First-principles data

We ran HSE06+SOC on BiAsSe3 [P21/m] and found that its intrinsic σ/τ at 300 K is 5.6e-06 ×10¹⁸ per Ω m s.

We ran r2SCAN on intermetallic Ni$_6$AuZn$_2$ [C2/m] and found that its Au-site V$_{zz}$ is -8.09 ×10²¹ V/m², its EFG asymmetry parameter η at the Au site is 0.49, its modulus of the gold nuclear quadrupole coupling e²Qq/h is 107 MHz and its highest nuclear quadrupole resonance frequency of gold is 55.7 MHz.

When intermetallic Ba$_2$Ni$_2$In [C2/m] is calculated with r2SCAN+rVV10, the first-neighbor distance r(Ni–In) is 2.59 Å and the first-neighbor distance r(Ba–Ni) is 2.91 Å.

When Nb on Mo's site in Sr2ZnMoO6 [I4/m] (in the growth that favours it most) is calculated with r2SCAN with HSE06 band edges, the formation energy (charge -1, Fermi level at VBM) is 2.18 eV.

When Ca2BiHfO6 [R3] is calculated with r2SCAN, the square root of the per-axis mean-square displacement (MSD) of Ca at 298 K is 0.081 Å, the square root of the per-axis mean-square displacement (MSD) of Bi at 298 K is 0.065 Å, the square root of the per-axis mean-square displacement (MSD) of Hf at 298 K is 0.062 Å and the square root of the per-axis mean-square displacement (MSD) of O at 298 K is 0.088 Å.

When strontium manganese cobalt phosphide (SrMnCoP$_2$) [I$\bar{4}$m2] is calculated with r2SCAN, the Curie point temperature is 622 K, the T$_{MF}$ is 1190 K, the Curie–Weiss θ is -1520 K, the spin wave (SW) bandwidth W$_{SW}$ is 576 meV, the spin-wave stiffness coefficient is 602 meV Å² and the exchange constant A is 5.3 pJ/m.

We ran r2SCAN on intermetallic Y$_3$Pd$_8$Au [R3m] and found that its Au-site V$_{zz}$ is -2.28 ×10²¹ V/m², its EFG asymmetry parameter η at the Au site is 0.00, its modulus of the gold nuclear quadrupole coupling e²Qq/h is 30.2 MHz and its highest nuclear quadrupole resonance frequency of gold is 15.1 MHz.

We ran r2SCAN+SOC on holes in ε-InSe [P-6m2] (remark: The undoped crystal's own electrons and holes change the coefficient by 10 μV/K or more up to 10¹⁸ per cm³ at 900 K, and the second set's often at heavier doping and lower temperature too. Those values hang on the gap, and on giving electrons and holes the same relaxation time. r2SCAN usually makes a gap too narrow. HSE06 gives these bands a gap of 1.13 eV) and found that its maximum PF/τ at 900 K is 22 ×10¹⁰ W/(m K² s).

We ran HSE06+SOC on holes in ZrSe2 [P63mc] and found that its peak τ-scaled power factor σS²/τ at 300 K under the constraint abs(S) ≥ 100 μV K⁻¹ is 7.4 ×10¹⁰ W/(m K² s).

We ran r2SCAN+SOC on barium calcium rhodium oxide (Ba$_2$CaRhO$_6$) [Fm$\bar{3}$m] and found that its orbital contribution to the Rh magnetic moment with spins oriented along the c axis is 0.011 μ_B, its orbital contribution to the O magnetic moment with spins oriented along the c axis is 0.006 μ_B, its local orbital moment on Rh for spin quantisation along the a axis is 0.012 μ_B and its local orbital moment on O for spin quantisation along the a axis is 0.006 μ_B.

When Y5AlGe2 [I4/mcm] is calculated with r2SCAN, the net magnetic moment μ is 0.00 μB/atom.

When titanium nickel antimonide (TiNiSb) [F$\bar{4}$3m] is calculated with revTPSS, the E$_{form}$ is -0.52 eV per atom.